First-principles data

Sc2TlGa5 [Cmmm] was studied in r²SCAN, where its net spin moment equals 0.00 Bohr magnetons per atom.